Computed values

Q: What does r²SCAN give for KRbLaYTe$_2$S$_2$ (P2/m, monoclinic) (remark: doubtful: the cell and its end members may not have kept one structure)?
A: The ΔH$_{mix}$ relative to KRbLaYTe$_4$ (P2/m) and KRbLaYS$_4$ (P2/m) is 42.96 meV atom⁻¹.